According to HSE06, Be5Se2Te3 (space group I-4m2, No. 119) has a calculated bandgap energy of 2.7 eV. According to r2SCAN+rVV10, Ce2LaRb3S6 (space group C2/m, No. 12) has an effective mass of holes in the b direction of 42 m₀ and an a-axis hole effective mass of 42 m₀. According to r2SCAN, CoGaTi4 (space group P4/mcc, No. 124) has a Js of 0.11 T and a spin polarization at the Fermi level of 0.0 %. At the r2SCAN level, AlO8TlW2 (space group P-3m1, No. 164) shows a 5d orbital population per W atom (occupied states) of 3.2, an occupied W 5d band center relative to the valence band maximum of -3.60 eV, a 2p orbital population per O atom (occupied states) of 4.8 and an occupied O 2p band center relative to the valence band maximum of -2.10 eV.